Calculated properties

With SG4, we obtain for B2 AlPd (biaxially strained by +2.4% in the (001) plane) a calculated E_g of 0.00 eV.

Calculations on cubic RhNbGe in F-43m, cubic (+1% uniaxial deformation along [110]) with revM11 yield a calculated E_g of 5.79 eV.

Calculations on monoclinic Na2GeSeTe in P2_1/m, monoclinic with r2SCAN yield a calculated E_g of 1.05 eV.

With DD-r2SCANH, we obtain for tetragonal magnesium orthosilicate (Mg2SiO4) in I-42d, tetragonal (1.5 GPa) a calculated E_g of 8.96 eV. Experimentally, Mg2SiO4 (forsterite, Pnma) at ambient pressure has a band gap of 7.8 eV.

Calculations on tetragonal WHf2B2 in P4/mbm, tetragonal (with the lattice vectors of Ta2WB2) with PBEsol+SOC yield a calculated E_g of 0.00 eV.

Calculations on stannite Cu2CdSiTe4 in I-42m with sX-LDA yield a calculated E_g of 1.28 eV.

Calculations on tetragonal AlBAs2 in P-4m2, tetragonal (uniaxial ε_[001] = +1.6%, ε_⊥ = 0) with TPSSh yield a calculated E_g of 1.22 eV.

Calculations on cubic CoIrMnGe in F-43m, cubic with LDA yield a calculated E_g of 0.00 eV.

With HSE06, we obtain for monoclinic Pb6SSe5 in C2/m, monoclinic (ε_biax = +1% in the (100) plane, all other strains zero) a calculated E_g of 0.82 eV.

Calculations on VC2 in P6/mmm (on the lattice of VB2) with HSE06 yield a calculated E_g of 0.00 eV.

Calculations on rhombohedral Ga5N4As in R3m, rhombohedral with HSE06 yield a calculated E_g of 0.00 eV.

Calculations on trigonal B5Al3P5As3 in P3m1, trigonal with HSE06 yield a calculated E_g of 0.49 eV.

With HSE06, we obtain for tetragonal ordered CdS0.5Se0.5 in I4_1/amd, tetragonal (2 GPa) a calculated E_g of 0.65 eV.

With rev-vdW-DF2, we obtain for La4N2S3 in C2/c a calculated E_g of 1.71 eV.

With r2SCAN, we obtain for trigonal GaB2NAs2 in P3m1, trigonal (6 GPa) a calculated E_g of 0.39 eV.

Calculations on monoclinic CaGe2O5 with HSE06 yield a calculated E_g of 4.61 eV.

With MS-PBEl, we obtain for cubic nickel disilicide (NiSi2) in Fm-3m, cubic a calculated E_g of 0.00 eV.

Calculations on orthorhombic Cd3Sn2SSe4 in Imm2, orthorhombic (with the lattice vectors of Zn2Cd3SSe4) with r2SCANh yield a calculated E_g of 1.37 eV.

Calculations on monoclinic AgCuSiSe3 in P2_1, monoclinic with r2SCAN+D4 yield a calculated E_g of 0.97 eV.

Calculations on tetragonal Al2GaAs2Sb in I-4m2, tetragonal with PBEsol+D3 yield a calculated E_g of 0.89 eV.

Calculations on cubic strontium aluminum tantalate (Sr2AlTaO6) in Fm-3m, cubic (with the lattice vectors of Ba2AlTaO6) with r2SCAN+D3(BJ) yield a calculated E_g of 4.08 eV.

Calculations on orthorhombic PdHf2Si2 in Immm, orthorhombic with optB88-vdW yield a calculated E_g of 0.00 eV.

With optPBE-vdW, we obtain for monoclinic AlIn2As3 in Cm, monoclinic (with the lattice vectors of In2AlSb3) a calculated E_g of 0.00 eV.

With HSE06, we obtain for orthorhombic InPdZr in Cmcm, orthorhombic a calculated E_g of 0.00 eV.

Calculations on tetragonal ordered In0.5Al0.5P0.25Sb0.75 in P-4m2, tetragonal with HSE06 yield a calculated E_g of 1.11 eV.

With HSE06, we obtain for In3Ga2P3Sb2 in R3m (+1% uniaxial strain along [1-100]) a calculated E_g of 0.00 eV.

Calculations on orthorhombic Pt5PdTa4 in Amm2, orthorhombic with LDA yield a calculated E_g of 0.00 eV.

Calculations on tetragonal HgNa2Se2 in I4/mmm, tetragonal (biaxially strained by -0.8% in the (001) plane) with GW (G₀W₀@r2SCAN) yield a calculated E_g of 2.76 eV.

With HSE03, we obtain for ScZr4Cu in P4/mmm a calculated E_g of 0.00 eV.

With HSE06, we obtain for tetragonal CuTa2As4 in P-4m2, tetragonal (with the lattice vectors of Zr2CuAs4) a calculated E_g of 0.00 eV.

With LDA, we obtain for tetragonal Ga3AgCa in I-4m2, tetragonal (with the lattice vectors of CaMgGa3) a calculated E_g of 0.00 eV.

Calculations on rhombohedral Ga5In2Sb7 in R3m, rhombohedral with PBE0 yield a calculated E_g of 0.84 eV.